formula & case & theory & remark & length of the Si–H bond formed in the reaction, in the product geometry [Å] \\
\hline
Cl-terminated Si(100)-(2×1), one Cl per dimer atom & etch step (*Si)2SiCl2 + H(g) → (*Si)SiHCl2 + *Si• (H• breaking the Si-Si back bond; once the site has reacted with 1 Cl2), surface area of 1.18 nm² per cell & r2SCAN+rVV10 & includes the strain of a crowded layer & 1.48 \\